r2SCAN shifted to the HSE06 gap predicts that WCaSr₂N₄ in Pmn2₁ has a zero-frequency electronic refractive index of 2.20, a high-frequency dielectric constant of 4.84, a refractive index n (λ = 589 nm) of 2.30, a zero-frequency electronic birefringence Δn(0) of 0.026, an optical anisotropy Δn (589 nm) of 0.035 and a Vd of 17. r2SCAN shifted to the HSE06 gap predicts that MoO₃ (molybdenum trioxide) in Pna2₁ has a zero-frequency electronic refractive index of 2.34, a high-frequency dielectric constant of 5.50, a refractive index n (λ = 589 nm) of 2.47, a zero-frequency electronic birefringence Δn(0) of 0.219, an optical anisotropy Δn (589 nm) of 0.280 and a Vd of 14. When MoO3 (Pnma) is measured, the refractive index is 2.3 and the electronic permittivity is 5.31.